| crystal | space group | system | functional | remark | result |
|---|---|---|---|---|---|
| RbAuSe | Cmcm | - | r2SCAN meta-GGA | - | calculated energy gap 2.07 eV |
| hexagonal GaAl2BN4 | P-6m2, no. 187 | at 2 GPa | vdW-DF2 | - | calculated smallest valence-to-conduction band gap at the same k-point 2.266 eV |
| orthorhombic ordered AlP0.75As0.25 | Amm2, no. 38 | - | DFT-LDA | - | average electron effective mass 0.30 m0 |
| tetragonal ordered W0.5Mo0.5O3 | P4cc, no. 103 | -0.5% biaxial strain in the (100) plane | DFT (PBE) | - | E_strain 0.247 meV per atom; average of the two in-plane principal stresses (tension taken as positive) -0.596 GPa |
| cubic TcO3 | Pm-3m, no. 221 | - | DFT (PBE) | doubtful | density of states within about 0.2 eV of the Fermi energy 0.257 states/eV per atom |
| SrPbHf2O6 | I-42m | - | DFT-LDA | - | cell volume per atom 13.3 Å³/atom |
| orthorhombic BaTiO2S | Pmm2, no. 25 | -1.6% biaxial strain in the (010) plane | DFT (PBEsol) | - | cell volume per atom 16.8 Å³/atom |
| hexagonal ordered Sn0.5Si0.5C | P6_3mc, no. 186 | -1.6% biaxial strain in the (0001) plane | PBE+D3(BJ) | - | E_strain 8.760 meV per atom; average of the two in-plane principal stresses (tension taken as positive) -6.859 GPa |
| monoclinic GeSi2 | C2/m, no. 12 | - | DFT (PBE) | - | cell volume per atom 21.5 Å³/atom |
| Ga5AlP4As2 | P3m1 | - | DFT (PBEsol) | - | formation energy from the elements -0.22 eV per atom |
| In3AlN4 | R-3m | - | B3LYP+D3(BJ)-ATM | - | calculated energy gap 2.25 eV |
| orthorhombic W3CoSi8 | Immm, no. 71 | - | PET-OMat-S (machine-learned potential) | - | formation energy from the elements -0.22 eV per atom |